Relaxed structures from a DFT study of interstitial H near the interface of Al2O3 on cation-terminated In0.5Ga0.5As(001)

They can include metastable forms and reference structures, such as a clean host or a free molecule. Learned potentials proposed many of the starting structures, and made any amorphous part.

A periodic cell (Al58As48Ga28H3In28O98, charge +1), relaxed in HSE06:
263
Lattice="11.849 0 0 0 11.7451 0 0.4268 0.5867 31.418" pbc="T T T"
In 6.51 5.622 0.013
In 0.488 0.104 0.051
Ga 9.09 3.129 0.077
O 7.866 10.579 0.12
Ga 2.658 3.297 0.223
In 11.423 6.601 0.267
In 6.143 0.049 0.451
Ga 2.923 9.162 0.835
Ga 8.967 9.265 0.83
As 4.396 4.721 1.517
As 7.652 1.802 1.654
As 10.261 4.703 1.653
As 7.525 7.456 1.738
As 1.683 1.661 1.823
As 1.548 7.468 1.818
As 10.555 10.769 1.868
As 4.437 10.62 2.002
In 0.052 3.214 3.103
In 5.937 3.257 3.069
Ga 9.031 0.362 3.209
Ga 3.112 6.078 3.166
Ga 8.884 6.068 3.223
In 6.009 8.958 3.272
In 0.092 9.116 3.299
Ga 3.018 0.342 3.381
As 1.692 4.631 4.616
As 10.296 7.576 4.649
As 7.638 10.54 4.618
As 4.476 1.791 4.712
As 10.322 1.837 4.707
As 7.526 4.624 4.687
As 4.347 7.587 4.72
As 1.691 10.548 4.785
In 6.044 0.242 6.123
In 11.899 0.312 6.147
Ga 3.044 3.211 6.133
In 5.983 6.133 6.148
In 11.927 6.117 6.065
Ga 8.972 9.08 6.11
Ga 8.93 3.225 6.172
Ga 3.041 9.078 6.204
As 7.589 1.733 7.642
As 1.681 1.753 7.617
As 4.388 4.676 7.624
As 10.345 4.681 7.607
As 1.604 7.613 7.588
As 7.606 7.611 7.6
As 4.439 10.542 7.643
As 10.312 10.556 7.601
Ga 2.929 6.104 8.995
Ga 3.048 0.282 9.07
Ga 8.969 0.269 9.087
In 5.973 3.2 9.089
In 11.925 3.205 9.089
Ga 9.017 6.183 9.055
In 6.08 9.105 9.088
In 11.892 9.096 9.075
As 4.197 7.738 10.39
As 7.67 4.655 10.503
As 1.617 10.602 10.529
As 4.412 1.731 10.567
As 10.357 1.715 10.567
As 1.645 4.704 10.566
As 10.359 7.598 10.58
As 7.626 10.556 10.597
H 4.815 6.755 11.378
In 6.052 0.318 12.044
Ga 3.039 3.228 11.971
Ga 9.027 3.206 12.012
Ga 2.908 9.13 12.003
Ga 9.009 9.073 12.022
In 11.936 0.292 12.09
In 11.941 6.153 12.099
In 6.435 5.852 12.414
As 4.396 10.521 13.361
As 1.667 1.849 13.494
As 7.63 1.827 13.502
As 4.412 4.65 13.512
As 10.337 10.509 13.517
As 10.367 4.653 13.557
As 1.657 7.659 13.567
As 7.742 7.673 13.67
Ga 3.079 0.293 14.763
Ga 8.998 0.309 14.907
In 5.967 9.172 14.931
Ga 3.073 6.163 14.964
In 5.974 3.18 15.058
In 11.942 3.24 15.121
Ga 9.085 6.081 15.135
In 11.818 9.019 15.097
As 1.613 10.731 16.228
As 7.469 10.781 16.322
As 4.509 1.466 16.363
As 4.516 7.583 16.41
As 10.381 1.607 16.5
As 7.654 4.563 16.539
As 1.785 4.727 16.495
As 10.43 7.459 16.727
Ga 2.914 9.086 17.43
Ga 8.775 9.123 17.514
Ga 3.084 2.923 17.652
In 6.438 6.457 17.823
In 0.425 0.516 18.035
Ga 8.884 2.828 18.027
O 1.545 8.033 18.164
In 6.111 0.398 18.316
In 0.562 6.204 18.348
O 7.39 8.181 18.394
O 1.627 2.147 18.59
O 7.865 1.503 18.939
O 4.353 3.352 18.951
H 9.649 3.736 19.027
O 2.847 10.043 19.099
O 8.775 10.176 19.122
O 3.374 6.03 19.525
O 4.369 0.72 19.602
Al 1.385 9.01 19.607
O 5.764 10.279 19.675
O 0.747 4.633 19.779
Al 4.587 4.853 19.808
O 6.074 5.85 19.793
Al 7.251 9.311 19.771
O 11.538 9.356 19.85
O 11.672 11.783 19.946
Al 1.18 2.967 20.089
Al 10.22 10.652 20.141
Al 4.074 10.81 20.16
O 11.833 6.969 20.47
Al 4.413 2.262 20.591
Al 8.046 1.487 20.766
O 11.494 2.512 20.824
O 6.31 2.221 20.903
Al 3.123 6.823 21.014
O 2.307 8.337 20.953
O 9.605 0.496 21.121
O 2.635 2.942 21.095
O 7.224 8.217 21.195
Al 0.487 5.523 21.266
Al 11.045 8.349 21.341
O 4.784 4.032 21.384
Al 6.229 6.721 21.369
O 9.62 9.535 21.401
O 8.604 3.106 21.503
Al 11.453 0.86 21.645
O 3.229 10.633 21.802
Al 6.747 3.695 21.919
O 7.38 11.94 21.926
Al 10.329 3.293 21.951
O 2.151 5.669 22.002
O 4.583 6.931 21.987
O 4.345 1.201 22.173
O 10.989 4.917 22.243
O 1.285 0.934 22.387
Al 3.099 4.09 22.446
O 6.964 5.444 22.356
O 9.934 7.395 22.466
Al 8.532 8.553 22.494
O 0.378 9.053 22.523
Al 2.194 9.261 22.475
Al 6.022 1.095 22.623
Al 9.016 11.498 22.812
Al 2.908 12.118 22.821
O 10.901 11.436 23.017
O 11.044 2.313 23.246
O 6.563 2.696 23.362
Al 10.308 6.042 23.501
O 1.637 3.752 23.609
O 2.919 8.104 23.629
O 4.19 4.76 23.7
O 8.586 9.963 23.659
Al 1.076 2.064 23.794
Al 3.84 6.564 23.812
O 7.638 7.691 23.827
Al 11.842 10.224 23.814
O 8.878 1.165 23.955
Al 7.305 5.993 24.046
O 1.827 10.332 24.062
O 8.979 5.183 24.243
O 6.21 0.464 24.383
O 2.83 1.291 24.359
O 11.787 6.365 24.44
Al 7.374 1.776 24.604
Al 1.216 5.114 24.728
O 5.316 6.815 24.736
Al 10.343 1.687 24.911
Al 8.208 8.944 25.091
Al 2.435 8.98 25.09
O 12.121 1.463 25.235
Al 5.068 4.659 25.245
O 6.828 4.787 25.244
O 2.663 5.946 25.25
O 11.057 9.559 25.235
O 6.388 9.552 25.397
O 9.507 7.566 25.544
Al 8.565 4.147 25.714
Al 11.435 7.775 25.703
O 10.268 3.366 25.784
Al 3.723 1.473 25.886
Al 5.428 8.165 25.895
Al 6.112 11.232 25.864
O 4.649 3.037 25.968
O 7.868 2.524 26.062
O 1.279 8.317 26.206
O 3.759 8.765 26.207
O 9.78 0.506 26.284
O 1.063 4.316 26.309
O 4.611 11.823 26.545
O 8.627 9.702 26.684
Al 10.317 10.511 26.694
Al 0.766 1.058 26.841
O 4.556 5.366 26.904
Al 2.646 5.114 27.017
Al 9.404 6.658 27.049
O 2.421 1.494 27.122
Al 11.449 3.673 27.089
O 11.166 6.577 27.051
O 6.599 7.477 27.082
O 12.122 11.185 27.058
O 6.978 12.06 27.214
O 8.746 5.052 27.254
Al 8.489 1.289 27.373
Al 2.629 8.102 27.587
Al 4.876 3.675 27.734
O 11.58 2.079 27.873
O 1.948 6.462 27.98
Al 7.662 8.841 28.025
Al 5.622 6.338 28.121
O 3.125 3.82 28.206
O 10.852 9.46 28.208
Al 12.138 6.213 28.442
O 4.194 7.57 28.393
O 6.098 9.707 28.447
Al 5.438 12.133 28.351
O 4.933 2.11 28.475
O 8.808 2.678 28.534
O 6.285 4.623 28.471
O 8.89 7.47 28.46
Al 0.392 10.421 28.609
Al 8.025 4.228 28.715
O 11.773 4.503 28.683
O 1.988 9.537 28.674
Al 3.103 1.965 28.753
O 9.253 12.068 28.832
O 3.738 11.913 29.14
Al 10.591 1.406 29.225
Al 10.017 8.479 29.449
Al 5.218 8.566 29.419
O 8.472 9.511 29.505
O 11.467 7.191 29.677
Al 3.053 10.481 29.745
O 11.777 11.773 29.715
O 6.189 7.107 29.75
Al 8.079 11.161 29.772
O 6.53 12.039 29.833
O 1.741 2.135 29.917
Al 0.648 3.533 30.011
O 8.316 4.748 30.44
O 10.897 2.681 30.559
O 4.197 9.381 30.57
H 4.147 3.246 30.686
O 1.489 4.638 31.072
O 10.452 8.786 31.182
O 2.162 10.781 31.23

A periodic cell (Al58As48Ga28H3In28O98, net moment 1 μB), relaxed in HSE06:
263
Lattice="11.849 0 0 0 11.7451 0 0.4268 0.5867 31.418" pbc="T T T"
In 6.517 5.641 0.023
In 0.501 0.105 0.073
Ga 9.091 3.135 0.075
O 7.869 10.584 0.126
Ga 2.673 3.308 0.234
In 11.419 6.614 0.272
In 6.144 0.057 0.456
Ga 2.931 9.172 0.842
Ga 8.971 9.272 0.841
As 4.399 4.74 1.512
As 7.652 1.815 1.645
As 10.262 4.711 1.649
As 1.691 1.678 1.83
As 1.545 7.485 1.812
As 7.533 7.467 1.751
As 10.56 10.778 1.868
As 4.439 10.633 2.007
In 0.057 3.232 3.112
In 5.941 3.274 3.069
Ga 9.034 0.377 3.203
Ga 3.108 6.1 3.161
Ga 8.897 6.079 3.238
In 6.011 8.971 3.284
In 0.093 9.127 3.31
Ga 3.022 0.358 3.394
As 1.692 4.665 4.608
As 7.646 10.559 4.605
As 4.481 1.816 4.709
As 10.32 1.851 4.696
As 7.527 4.639 4.685
As 4.334 7.604 4.711
As 10.311 7.586 4.665
As 1.689 10.562 4.786
In 6.056 0.262 6.117
In 11.894 0.331 6.146
Ga 3.051 3.258 6.124
In 0.106 6.143 6.107
In 5.969 6.148 6.141
Ga 8.966 9.096 6.112
Ga 8.935 3.239 6.172
Ga 3.037 9.095 6.217
As 7.596 1.747 7.635
As 1.667 1.815 7.576
As 4.398 4.691 7.635
As 10.334 4.704 7.601
As 1.656 7.614 7.637
As 7.559 7.654 7.571
As 4.437 10.58 7.614
As 10.314 10.569 7.594
Ga 3.048 0.353 9.005
Ga 8.933 6.184 9.011
Ga 8.968 0.28 9.087
In 6.004 3.227 9.1
In 11.922 3.238 9.092
Ga 3.036 6.156 9.087
In 5.995 9.096 9.1
In 11.896 9.102 9.072
As 1.643 10.667 10.435
As 4.404 1.757 10.548
As 7.608 4.731 10.535
As 10.275 7.616 10.498
As 10.342 1.749 10.56
As 1.666 4.716 10.569
As 4.41 7.599 10.565
As 7.596 10.561 10.559
Ga 3 9.188 11.828
In 6.035 0.321 12.022
Ga 3.032 3.226 12.002
Ga 8.985 3.26 11.995
In 11.849 6.157 11.98
Ga 8.944 9.062 12.007
In 11.928 0.279 12.051
In 6.038 6.163 12.078
As 1.327 8.026 13.194
As 4.394 10.511 13.353
As 1.655 1.814 13.485
As 7.625 1.829 13.473
As 4.475 4.601 13.488
As 10.374 4.659 13.541
As 10.27 10.549 13.469
As 7.655 7.6 13.569
H 2.318 6.987 14.155
Ga 3.079 12.018 14.758
Ga 8.962 0.321 14.876
In 5.985 9.13 14.893
In 6.001 3.168 15.023
In 11.943 3.219 15.098
Ga 3.236 5.933 15.12
Ga 9.031 6.082 15.059
In 11.723 9.112 15.078
As 1.626 10.692 16.232
As 4.524 1.452 16.348
As 7.464 10.757 16.307
As 4.574 7.549 16.445
As 10.378 1.586 16.486
As 7.67 4.542 16.527
As 1.784 4.625 16.565
As 10.416 7.447 16.668
Ga 2.926 9.026 17.424
Ga 8.786 9.114 17.503
Ga 3.089 2.846 17.684
In 6.488 6.436 17.838
In 0.421 0.486 18.021
Ga 8.892 2.814 18.014
O 1.55 7.988 18.168
In 6.116 0.375 18.29
In 0.535 6.174 18.327
O 7.447 8.15 18.424
O 1.645 2.069 18.642
O 7.863 1.494 18.938
O 4.363 3.313 18.973
H 9.657 3.705 19.034
O 2.861 10.002 19.095
O 8.786 10.175 19.117
O 3.398 6.004 19.53
O 4.383 0.69 19.611
Al 1.395 8.981 19.598
O 5.774 10.246 19.681
O 0.755 4.605 19.785
Al 4.607 4.824 19.808
O 6.098 5.816 19.808
Al 7.271 9.296 19.775
O 11.55 9.334 19.852
O 11.67 11.76 19.944
Al 1.188 2.939 20.104
Al 10.226 10.631 20.134
Al 4.085 10.779 20.152
O 11.824 6.942 20.469
Al 4.42 2.236 20.596
Al 8.049 1.473 20.76
O 11.498 2.49 20.839
O 6.314 2.202 20.916
Al 3.134 6.801 21.01
O 2.305 8.309 20.955
O 9.608 0.481 21.123
O 2.642 2.923 21.112
O 7.23 8.201 21.205
Al 0.494 5.502 21.262
Al 11.05 8.328 21.338
O 4.794 4.016 21.395
Al 6.236 6.705 21.372
O 9.625 9.512 21.395
O 8.608 3.091 21.51
Al 11.459 0.83 21.629
O 3.228 10.615 21.798
Al 6.749 3.683 21.923
O 7.388 11.928 21.934
Al 10.333 3.275 21.958
O 2.158 5.655 22.005
O 4.589 6.921 21.992
O 4.351 1.182 22.183
O 10.996 4.9 22.246
O 1.284 0.918 22.391
Al 3.109 4.077 22.45
O 6.971 5.433 22.367
O 9.939 7.38 22.473
Al 8.538 8.539 22.495
O 0.38 9.035 22.527
Al 2.196 9.244 22.469
Al 6.03 1.085 22.623
Al 9.022 11.491 22.811
Al 2.909 12.102 22.821
O 10.906 11.423 23.013
O 11.047 2.317 23.269
O 6.568 2.688 23.369
Al 10.318 6.025 23.5
O 1.644 3.74 23.617
O 2.923 8.095 23.631
O 4.194 4.753 23.706
O 8.596 9.953 23.658
Al 1.072 2.054 23.793
Al 3.844 6.557 23.808
O 7.643 7.683 23.836
Al 11.846 10.212 23.811
O 8.889 1.151 23.963
Al 7.317 5.983 24.051
O 1.83 10.322 24.06
O 8.988 5.176 24.252
O 6.22 0.455 24.388
O 2.833 1.278 24.362
O 11.79 6.355 24.446
Al 7.384 1.766 24.603
Al 1.221 5.104 24.731
O 5.313 6.811 24.74
Al 10.347 1.687 24.923
Al 8.213 8.94 25.092
Al 2.437 8.971 25.089
O 12.126 1.456 25.242
O 11.063 9.556 25.237
Al 5.072 4.663 25.25
O 6.832 4.788 25.253
O 2.664 5.94 25.252
O 6.392 9.549 25.397
O 9.512 7.567 25.552
Al 8.568 4.144 25.726
Al 11.437 7.768 25.705
O 10.272 3.364 25.802
Al 3.728 1.471 25.886
Al 5.431 8.163 25.894
Al 6.122 11.229 25.87
O 4.651 3.039 25.972
O 7.875 2.519 26.058
O 1.281 8.312 26.208
O 3.761 8.761 26.209
O 9.786 0.506 26.297
O 1.066 4.31 26.315
O 4.62 11.824 26.547
O 8.629 9.705 26.682
Al 10.323 10.51 26.694
Al 0.775 1.053 26.845
O 4.556 5.369 26.907
Al 2.648 5.112 27.02
O 2.429 1.493 27.124
Al 11.456 3.669 27.1
O 11.168 6.573 27.057
Al 9.406 6.66 27.056
O 6.599 7.478 27.084
O 12.132 11.181 27.062
O 6.987 12.059 27.22
O 8.74 5.059 27.259
Al 8.493 1.299 27.386
Al 2.633 8.099 27.589
Al 4.876 3.677 27.738
O 11.587 2.072 27.88
O 1.949 6.46 27.982
Al 7.66 8.849 28.023
Al 5.621 6.344 28.127
O 3.127 3.819 28.209
O 10.854 9.462 28.207
O 4.194 7.57 28.4
O 6.091 9.711 28.436
Al 5.445 12.132 28.355
O 4.938 2.111 28.477
O 8.768 2.691 28.533
O 6.275 4.633 28.48
Al 12.14 6.212 28.45
O 8.889 7.478 28.462
Al 0.401 10.412 28.61
Al 8.014 4.241 28.723
O 11.779 4.501 28.69
O 1.996 9.532 28.677
Al 3.108 1.964 28.758
O 9.266 12.085 28.85
O 3.744 11.913 29.138
Al 10.632 1.38 29.244
Al 5.221 8.572 29.419
Al 10.015 8.486 29.45
O 8.47 9.524 29.497
O 11.468 7.199 29.678
Al 3.058 10.483 29.748
O 11.8 11.759 29.724
O 6.198 7.119 29.75
Al 8.088 11.174 29.781
O 6.534 12.038 29.836
O 1.741 2.13 29.916
Al 0.657 3.533 30.02
O 8.321 4.766 30.44
O 10.905 2.677 30.559
O 4.205 9.386 30.573
H 4.147 3.24 30.688
O 1.504 4.642 31.069
O 10.448 8.797 31.179
O 2.171 10.787 31.232

A periodic cell (Al58As48Ga28H3In28O98, charge -1), relaxed in HSE06:
263
Lattice="11.849 0 0 0 11.7451 0 0.4268 0.5867 31.418" pbc="T T T"
In 6.51 5.643 0.029
In 0.504 0.103 0.084
Ga 9.083 3.132 0.072
O 7.867 10.583 0.126
Ga 2.673 3.306 0.24
In 11.413 6.611 0.273
In 6.141 0.052 0.463
Ga 2.929 9.162 0.847
Ga 8.966 9.268 0.843
As 4.401 4.728 1.519
As 10.263 4.7 1.649
As 7.654 1.807 1.651
As 1.696 1.672 1.835
As 1.546 7.469 1.816
As 7.535 7.46 1.756
As 10.56 10.766 1.873
As 4.442 10.618 2.013
In 0.055 3.219 3.125
In 5.943 3.262 3.084
Ga 9.035 0.363 3.217
Ga 3.107 6.077 3.179
Ga 8.901 6.068 3.245
In 6.014 8.958 3.3
In 0.092 9.111 3.318
Ga 3.024 0.342 3.401
As 1.696 4.636 4.628
As 7.651 10.541 4.621
As 4.483 1.794 4.718
As 10.326 1.831 4.707
As 7.534 4.625 4.691
As 4.345 7.577 4.721
As 10.316 7.567 4.674
As 1.693 10.543 4.79
In 6.057 0.242 6.14
In 0.11 6.123 6.125
Ga 8.974 9.074 6.135
In 11.9 0.306 6.167
Ga 3.052 3.217 6.157
Ga 8.938 3.22 6.187
In 5.985 6.128 6.169
Ga 3.037 9.067 6.224
As 7.606 1.725 7.646
As 1.678 1.756 7.616
As 4.405 4.665 7.64
As 10.342 4.678 7.61
As 1.657 7.597 7.645
As 7.583 7.628 7.602
As 4.442 10.538 7.618
As 10.325 10.543 7.614
Ga 3.049 0.262 9.057
Ga 8.978 0.258 9.112
In 6.002 3.195 9.116
In 11.928 3.212 9.11
Ga 3.036 6.127 9.095
Ga 8.967 6.158 9.056
In 6.006 9.075 9.125
In 11.893 9.067 9.109
As 4.407 1.698 10.537
As 7.614 4.701 10.536
As 1.652 10.569 10.519
As 10.349 1.724 10.581
As 1.661 4.703 10.557
As 4.415 7.575 10.567
As 10.311 7.578 10.561
As 7.609 10.54 10.579
In 6.041 0.299 12.044
Ga 3.048 3.201 11.978
Ga 8.983 3.242 12.02
Ga 8.951 9.033 12.037
Ga 3.013 9.082 11.953
In 11.944 0.259 12.083
In 6.062 6.165 12.072
In 11.935 6.155 12.093
As 4.495 4.582 13.418
As 4.415 10.497 13.379
As 1.66 1.81 13.493
As 7.623 1.812 13.494
H 1.523 4.735 13.519
As 1.624 7.742 13.493
As 10.314 10.49 13.493
As 10.342 4.651 13.55
As 7.631 7.61 13.6
Ga 2.538 5.637 14.421
Ga 3.065 12 14.754
Ga 8.974 0.278 14.887
In 6.001 3.205 15.04
In 5.908 9.072 14.981
In 11.933 3.23 15.117
Ga 8.99 6.058 15.067
In 11.817 9.038 15.081
As 4.507 1.476 16.331
As 4.377 7.422 16.287
As 1.636 10.693 16.257
As 7.442 10.739 16.295
As 10.347 1.584 16.48
As 1.759 4.691 16.546
As 7.617 4.59 16.576
As 10.394 7.445 16.658
Ga 2.971 9.005 17.419
Ga 8.766 9.107 17.495
Ga 3.081 2.905 17.642
In 6.316 6.54 17.768
In 0.413 0.518 17.99
Ga 8.863 2.834 17.991
O 1.539 8.013 18.172
In 6.105 0.39 18.257
In 0.494 6.217 18.3
O 7.419 8.158 18.417
O 1.637 2.116 18.607
O 7.846 1.506 18.931
O 4.349 3.336 18.959
H 9.658 3.69 19.023
O 2.871 10.013 19.1
O 8.787 10.169 19.116
O 3.384 6.019 19.532
O 4.381 0.707 19.609
Al 1.401 9.013 19.587
O 5.773 10.264 19.691
O 0.742 4.635 19.767
Al 4.604 4.848 19.788
O 6.078 5.856 19.78
Al 7.261 9.306 19.761
O 11.556 9.358 19.867
O 11.669 11.782 19.925
Al 1.183 2.972 20.075
Al 10.226 10.643 20.119
Al 4.087 10.795 20.146
O 11.801 6.963 20.476
Al 4.411 2.259 20.572
Al 8.047 1.489 20.744
O 11.507 2.509 20.839
O 6.31 2.22 20.913
Al 3.125 6.823 21.003
O 2.293 8.33 20.959
O 9.609 0.5 21.114
O 2.632 2.945 21.097
Al 0.488 5.524 21.245
O 7.229 8.221 21.204
Al 6.229 6.723 21.344
Al 11.05 8.352 21.342
O 4.791 4.038 21.38
O 9.628 9.544 21.407
O 8.606 3.107 21.503
Al 11.465 0.838 21.6
O 3.229 10.637 21.805
Al 10.333 3.289 21.949
Al 6.746 3.704 21.908
O 7.389 11.952 21.931
O 2.15 5.675 22.004
O 4.584 6.942 21.987
O 4.345 1.218 22.178
O 10.994 4.916 22.238
O 1.28 0.935 22.386
Al 3.106 4.096 22.432
O 6.968 5.455 22.351
O 9.933 7.404 22.479
Al 8.532 8.56 22.49
O 0.376 9.05 22.538
Al 2.192 9.265 22.469
Al 6.027 1.115 22.602
Al 9.025 11.504 22.796
Al 2.91 12.13 22.81
O 10.91 11.448 23.009
O 11.043 2.352 23.278
O 6.57 2.713 23.36
Al 10.318 6.038 23.488
O 1.646 3.754 23.612
O 2.919 8.113 23.632
O 4.19 4.771 23.695
O 8.59 9.973 23.659
Al 1.06 2.073 23.782
Al 3.843 6.575 23.788
O 7.638 7.7 23.839
Al 11.843 10.233 23.811
O 8.891 1.161 23.958
Al 7.319 5.998 24.035
O 1.822 10.336 24.071
O 8.988 5.191 24.248
O 6.214 0.478 24.379
O 2.829 1.291 24.359
O 11.785 6.367 24.446
Al 7.385 1.782 24.585
Al 1.219 5.116 24.721
O 5.302 6.825 24.739
Al 10.344 1.703 24.916
Al 2.43 8.984 25.089
Al 8.21 8.956 25.088
O 12.123 1.471 25.238
Al 5.065 4.688 25.241
O 6.827 4.809 25.244
O 2.661 5.95 25.25
O 11.058 9.573 25.238
O 6.386 9.567 25.398
O 9.509 7.585 25.555
Al 8.561 4.159 25.721
Al 11.431 7.78 25.701
O 10.264 3.377 25.809
Al 3.727 1.487 25.877
Al 5.426 8.178 25.888
Al 6.12 11.251 25.86
O 7.869 2.532 26.044
O 4.644 3.06 25.965
O 1.275 8.323 26.211
O 3.756 8.773 26.211
O 9.785 0.521 26.298
O 1.062 4.322 26.309
O 4.62 11.842 26.544
O 8.625 9.72 26.681
Al 10.319 10.523 26.69
Al 0.778 1.064 26.836
O 4.551 5.385 26.904
Al 2.643 5.124 27.011
O 2.43 1.504 27.121
Al 11.456 3.676 27.098
O 11.163 6.582 27.055
Al 9.401 6.673 27.054
O 6.59 7.494 27.085
O 12.132 11.193 27.061
O 6.987 12.07 27.22
O 8.726 5.076 27.256
Al 8.49 1.317 27.381
Al 2.631 8.108 27.587
Al 4.869 3.691 27.73
O 11.589 2.078 27.878
O 1.946 6.469 27.98
Al 7.658 8.864 28.021
Al 5.613 6.357 28.126
O 3.122 3.831 28.205
O 10.854 9.47 28.204
Al 12.137 6.219 28.446
O 4.189 7.581 28.404
O 6.09 9.722 28.444
Al 5.447 12.145 28.353
O 4.935 2.123 28.47
O 8.736 2.706 28.524
O 6.263 4.648 28.48
O 8.885 7.49 28.461
Al 0.406 10.415 28.603
Al 8 4.257 28.721
O 11.778 4.508 28.689
O 2 9.542 28.677
Al 3.107 1.976 28.756
O 9.27 12.104 28.854
O 3.745 11.923 29.14
Al 10.653 1.371 29.246
Al 10.014 8.495 29.447
Al 5.221 8.58 29.422
O 8.475 9.541 29.489
O 11.469 7.205 29.675
O 11.81 11.755 29.727
O 6.194 7.126 29.754
Al 3.062 10.492 29.753
Al 8.091 11.189 29.78
O 6.535 12.051 29.837
O 1.737 2.132 29.911
Al 0.656 3.537 30.019
O 8.315 4.771 30.44
O 10.903 2.677 30.552
O 4.205 9.392 30.575
H 4.136 3.239 30.681
O 1.504 4.641 31.07
O 10.443 8.795 31.177
O 2.174 10.786 31.238
